| Crystal | Case | Theory | Remark | Result |
|---|---|---|---|---|
| bare Mo(100) surface | recoil ejection of Mo from the surface, 8.699 eV recoil of the topmost Mo atom (9 Mo-Mo bonds to the surface) at 25° to the outward normal, random open azimuth, 0.79 nm² supercell, 0 K, one trajectory | r²SCAN molecular dynamics | - | gain in potential energy (at 148.22 fs) 5.62 eV; gain in potential energy (at 186.66 fs) 5.91 eV; gain in potential energy (at 235.38 fs) 6.04 eV |
| bare Si(100)-p(2×2) surface with asymmetric dimers | one impact of a neutral 75 eV Ar atom, 0° off-normal, 0 K slab, initial line of flight 1.79 Å from Si in the top layer and 0.84 Å from Si at z = 1.4 Å, depth z positive into the slab from the outermost host atom | r²SCAN molecular dynamics | one trajectory, not a mean | gain in potential energy (at 21.9 fs) 20.91 eV; gain in potential energy (at 22.8 fs) 21.35 eV; gain in potential energy (at 67.4 fs) 31.64 eV; gain in potential energy (at 218.9 fs) 45.16 eV; gain in potential energy (at 389.9 fs) 35.82 eV; gain in potential energy (at 503.9 fs) 29.48 eV |
| (100) surface of aluminum, initially bare, with 3.1 fluorine atoms added per square nanometer | recoil ejection of AlF from the surface, collective kick of the AlF unit (shared ligands in) along the surface normal, outward, 7 Al–Al and 1 F–Al bonds to the surface, Al at −3.82 Å relative to the highest atom, 1.27 nm² cell, 0 K, one 5.907 eV trajectory | r²SCAN molecular dynamics | - | gain in potential energy (at 10.33 fs) 0.61 eV; gain in potential energy (at 21.96 fs) 1.49 eV; gain in potential energy (at 37.23 fs) 2.56 eV; gain in potential energy (at 53.97 fs) 3.08 eV; gain in potential energy (at 76.66 fs) 3.43 eV; gain in potential energy (at 115.89 fs) 3.90 eV |